Computed values

crystal  space group  case  theory  remark  surface energy [J/m2]  experiment
rock-salt AgCl  Fm-3m  (001) surface, 10.9 Å film  TPSS  doubtful: it includes the strain energy of another functional's geometry  0.1  -
orthorhombic TiVSi4(110) surface  F222  8.1 Å thick film  LDA  doubtful: it includes the strain energy of another functional's geometry  2.7  -
hcp Ni(0001) surface  -  4.0 Å thick film  MACE-MPA-0 (machine-learned potential)  -  1.8  Ni (Fm-3m): mean surface energy 1.81 J/m² (solid-vapor, at the melting point)
dhcp Pd(10-10) surface  P6_3/mmc  7.1 Å thick film  GGA-PBEsol  -  1.8  Pd (fcc, Fm-3m): mean surface energy 2.1 J/m²
omega-Ti(11-20) surface  -  9.0 Å thick film  MEAM (force field)  -  2.2  Ti (P63/mmc): mean surface energy 1.7 J/m²
tetragonal TiCoNiSi6(100) surface  I4mm  5.5 Å thick film  GGA-PBE  -  1.5  -
monoclinic Hf4TiC5(100) surface  C2/m  9.3 Å thick film  GGA-PBEsol  -  4.3  -
orthorhombic Ni2AuSn(001) surface  Cmcm  4.3 Å thick film  vdW-DF-cx  doubtful: it includes the strain energy of another functional's geometry  1.5  -
monoclinic SnGeO4(010) surface  P2_1/c  9.8 Å thick film  MACE-MPA-0 (machine-learned potential)  -  1.1  -
α-cristobalite GeO2  P41212  (001) surface, 7.3 Å film  GGA-PBEsol  doubtful: it includes the strain energy of another functional's geometry  1.5  -
hexagonal NiFe(11-20) surface  P-6m2  7.4 Å thick film  LDA  doubtful: it includes the strain energy of another functional's geometry  3.0  -
monoclinic FeNiB2(010) surface  P2_1/m  7.5 Å thick film  LDA  doubtful: it includes the strain energy of another functional's geometry  3.6  -
tetragonal NbH(001) surface  I4/mmm  11.8 Å thick film  WC  doubtful: it includes the strain energy of another functional's geometry  2.7  -
monoclinic GeSiO4(001) surface  P2_1/c  9.4 Å thick film  rigid-ion Morse (force field)  -  2.1  -
face-centered cubic Co(111) surface  -  12.2 Å thick film  r²SCAN  -  2.4  Co (Fm-3m): mean surface energy 1.95 J/m² (solid at melting point)
rhombohedral HgZnTe2(11-20) surface  R3m  8.9 Å thick film  PET-OMat-S+D3(BJ) (machine-learned potential)  -  0.3  -
Ga5AsSb4  Cm  (010) surface, 6.4 Å film  r2SCAN+rVV10  doubtful: it includes the strain energy of another functional's geometry  0.7  -
tetragonal Zn4Se2TeS(100) surface  I-42m  11.4 Å thick film  GGA-PBEsol  -  0.9  -
tetragonal MgZnO2(110) surface  P4/mmm  8.5 Å thick film  MACE-MPA-0+D3(BJ) (machine-learned potential)  -  1.1  -
antifluorite Li2S(111) surface  Fm-3m  13.2 Å thick film  PW91  doubtful: it includes the strain energy of another functional's geometry  0.3  -
monoclinic TiGeSi(001) surface  C2/c  10.8 Å thick film  GGA-PBE  doubtful: it includes the strain energy of another functional's geometry  1.6  -
tetragonal FeCu3(110) surface  P4/mmm  5.4 Å thick film  EAM (force field)  -  1.6  -
tetragonal WSi2(110) surface  -  4.5 Å thick film  GGA-PBEsol  -  2.5  -
hexagonal Mn2SbBi(11-20) surface  P-6m2  6.3 Å thick film  SevenNet-l3i5 (machine-learned potential)  -  0.8  -